- amorphous HfO2 with 6.7 OH/nm², reaction O-H* + HfCp2Me2 → O-Hf(C5H5)Me2* + CpH (HfCp2Me2 = bis(cyclopentadienyl)dimethylhafnium) at a full inhibitor layer of butanethiol (bound by BuSH + OH* → C4H9S* + H2O; 3.3 per nm²), less one molecule per cell,, 1.19 nm² periodic slab model: optB88-vdW//r2SCAN+rVV10 (remark: not checked against measurements; one patch of a glass that a learned potential made) transition-state energy (relative to the separated reactants) 0.10 eV, activation barrier (from the adsorbed state) 1.14 eV, shift of the transition-state energy by the inhibitor (inhibited less uninhibited surface, each at its best site) 0.19 eV, reaction energy (from the separated reactants to the adsorbed products) -1.11 eV, reaction energy (from the separated reactants to the separated products) -0.61 eV
- first transition state in the aqueous cleavage of the Si-N bond of Si(OH)F2-NHSiH3 (a cluster model of silicon nitride) by HF with H3O⁺, 3 further explicit waters, etchant at 1 mol/L, its parts already together, associative path; at this point: Si-F forms and 2 H transfers: ωB97M-V/SMD//B3LYP-D4 Si-N Wiberg bond order (bond to the leaving group) 0.82, intrinsic atomic orbital charge on the central Si 1.98 e, intrinsic atomic orbital charge on the leaving N -1.20 e, Si-F Wiberg bond order (forming bond) 0.18
- amorphous InGaZnO4 (cooled at 270 K/ps), H atom (neighbours In at 1.73 Å (which has 5 O); nearest O at 2.43 and 2.68 Å) at an O vacancy holding two H (charge 0; as two H on metals; the missing O was bonded to 1 In, 1 Ga and 2 Zn; nearest metals Ga at 1.9 Å, Zn at 2.1 Å, Zn at 3.1 Å, In at 3.3 Å and In at 3.4 Å): LAK on r2SCAN geometries (remark: such values missed their lab check, which had only other elements; a learned potential made the glass; includes a lasting rearrangement of the glass) quadrupole coupling C_Q of ²H 0.065 MHz, field-gradient asymmetry η 0.05
- amorphous SiO2 with 4.1 OH/nm², reaction O-H* + BCl3 → O-BCl2* + HCl (first ligand exchange), 1.45 nm² simulation cell: HSE06-D3(BJ)//r2SCAN+rVV10 (remark: not checked against measurements; one patch of a glass that a learned potential made) adsorption energy before reaction (negative if bound) -0.87 eV, reaction energy (from the separated reactants to the separated products) -0.47 eV, reaction energy (from the separated reactants to the separated products, at the best site found) -0.72 eV, reaction energy (from the separated reactants to the adsorbed products, before desorption) -0.83 eV, desorption energy of the gaseous product 0.35 eV
- Ru(0001)-(2×2)-O (0.25 ML, hcp sites), reaction MoF6 → MoF5* + F*, 1.01 nm² periodic slab model: optB88-vdW//r2SCAN+rVV10 (remark: not checked against measurements; a structure isn't fully relaxed) reaction energy (from the separated reactants to the adsorbed products, with the surface annealed) -1.64 eV
- the gas-phase ion-pair formation e⁻ + 1,4-C6H4(NH2)2 → C6H7N2⁺ (SMILES [NH]c1ccc(N)cc1) + H⁻ + e⁻, parent molecule: 1,4-diaminobenzene: r2SCAN-D4//ωB97X-D3(BJ) (remark: not checked against measurements) thermochemical threshold energy at 0 K 9.56 eV
- a free-standing (11-20) film of 6 cation layers cut from α (corundum, R-3c) Al2O3, indexed on a 4.8 × 4.8 × 13.0 Å cell, with 1 × (O replaced by 2 F) on each face per 36 Å² cell: r2SCAN+rVV10 (remark: not checked against measurements) mean bond length in cation layer 1 (counted from the surface, mean of both faces) 1.866 Å, mean bond length in cation layer 2 (counted from the surface, mean of both faces) 1.897 Å, mean bond length in cation layer 3 (counted from the surface, mean of both faces) 1.899 Å
- γ-TiAl(110) (Al termination) with a CH3CH(CH2)CH3 adlayer, periodic surface cell of 1.37 square nanometres: rev-vdW-DF2 (remark: the surface itself rearranges) work function (1.5 per nm²) 3.89 eV, mean Bader charge per adsorbate (1.5 per nm²) -0.86 e, work function (2.2 per nm²) 4.01 eV, mean Bader charge per adsorbate (2.2 per nm²) -0.82 e, work function (2.9 per nm²) 4.09 eV, mean Bader charge per adsorbate (2.9 per nm²) -0.79 e
- gas-phase DI channel e⁻ + IrF4 → 2e⁻ + IrF3⁺ + F: r2SCAN-D4//ωB97X-D3(BJ) (remark: not checked against measurements; includes a large, rough spin-orbit shift; a ground state's spin is unsure) thermochemical threshold energy at 0 K 14.92 eV
- HCO(a) → CO(a) + H(a) on the Si-terminated (10-12) face of TaSi2: optB88-vdW//rev-vdW-DF2 (remark: the same calculation in rev-vdW-DF2 missed its lab check; the surface itself rearranges) activation barrier from the adsorbed reactant 0.86 eV
- bare Mo(110), dicarbonyl(cyclopentadienyl)(ethyl)ruthenium adsorbed, 1.12 nm² cell, gas at 10 Pa: transition-state theory on rev-vdW-DF2//r2SCAN+rVV10 (remark: this method missed its lab check on desorption) log10 of the equilibrium fractional coverage by the intact molecule, ignoring reactions (250 °C) 0.0
- monoclinic CoGe, structure optimized with r2SCAN, axes chosen so that a > c > b: HSE06 + Boltzmann transport with a constant mean free path (remark: not checked against measurements) transverse orbital magnetoresistance Δρ/ρ (averaged over three axes, with field times mean free path at 100 T nm) 0.41 %, transverse orbital magnetoresistance Δρ/ρ (averaged over three axes, with field times mean free path at 1000 T nm) 16 %, longitudinal orbital magnetoresistance Δρ/ρ (averaged over three axes, with field times mean free path at 100 T nm) 0.25 %, longitudinal orbital magnetoresistance Δρ/ρ (averaged over three axes, with field times mean free path at 1000 T nm) 11 %
- the reaction Mo(OH)* → MoO* + H* on Si-terminated hexagonal MoSi2(10-11): harmonic transition-state theory on r2SCAN+rVV10//rev-vdW-DF2 (remark: the same calculation in rev-vdW-DF2 missed its lab check on barriers) log10 of the forward rate constant in s⁻¹ (200 °C) 3.0, log10 of the forward rate constant in s⁻¹ (300 °C) 4.6, log10 of the forward rate constant in s⁻¹ (400 °C) 5.7, log10 of the backward rate constant in s⁻¹ (300 °C, per site at unit coverages) 2.4
- 3-atom Mo nanocluster on the Si(100)-(2×1) surface whose dimer atoms are each terminated by one Cl, lowest energy found, reactions with the surface allowed: rev-vdW-DF2 (remark: the same calculation in r2SCAN+rVV10 missed its lab check; it reacts with the surface, and a lower structure may well be missing) energy per atom relative to the bulk metal 1.58 eV, binding energy per atom against free atoms (positive if bound) 5.18 eV
- molybdenite (MoS2) [P6_3/mmc, no. 194], substitutional Ge on the Mo site (GeMo): HSE06 highest stable charge 0.00 e, lowest stable charge -2 e
- ferroelectric o-phase (Pca21) Hf0.5Zr0.5O2 (001) layer between two grounded Zr (0001) contacts, 8 cation planes thick, ordered alloy, hcp Zr strained to fit the film, abrupt single-domain model, polarization counted from cubic fluorite, planes counted from the interface that the polarization points away from: r2SCAN+rVV10 (remark: not checked against measurements; the electrode is strained by up to 6.6%; an electrode reconstructed) mean cation Bader charge in cation plane 1 2.23 e, mean cation Bader charge in cation plane 2 2.66 e, mean cation Bader charge in cation plane 3 2.67 e, mean cation Bader charge in cation plane 4 2.67 e, mean cation Bader charge in cation plane 5 2.67 e, mean cation Bader charge in cation plane 6 2.67 e
- O dangling bond (backed by one Ge) near the interface of GeO2 on Ge(001), d = 5.0 Å into a-GeO2 from interface 2, EF − EV(Ge) = 0, H2-molecule chemical potential: HISS (remark: one site in one model; not checked against measurements) formation energy from the H-passivated site (charge 0) 3.18 eV, formation energy from the H-passivated site (charge -1) 3.41 eV
- amorphous Si3N4 with 4.3 NH2 and 4.3 NH per nm², reaction N-H* + MoO2Cl2 → N-MoO2Cl* + HCl at a full inhibitor layer of butylamine (bound by BuNH2 → C4H11N*; 1.7 per nm²), 1.16 nm² cell, gas at 10 Pa: transition-state theory on r2SCAN+rVV10 (remark: not checked against measurements; an unconfirmed saddle; its edge-sharing tetrahedra may be unusually reactive; one patch of a glass that a learned potential made; the slab has a lower form; with estimated vibrations) log10 of the prefactor of the reaction from the adsorbed state in s⁻¹ (400 °C) 13.2, log10 of the rate constant of the reaction from the adsorbed state in s⁻¹ (400 °C) 8.9
- Si0.5Ge0.5(100)-(2×1) with the dangling bond of every dimer atom saturated by one H, surface Si atom (bonded to H, Si and Ge, and to O of the adsorbate; level with the adsorbate-free surface's top heavy atom) beside reacted AlMe2(OiPr) (inserted into a surface Ge-Si bond), θ = 0.82 nm⁻²: PBEsol ΔSCF on r2SCAN+rVV10 geometries (remark: its lab check passed, but had no case like this; one random arrangement of the alloy; other products may be lower) core-level Si 2p3/2 binding energy (from the vacuum level of the adsorbate-free surface, calibrated to one measured line) 105.25 eV, core-level Si 2p3/2 binding-energy shift (relative to the substrate's own line) 1.17 eV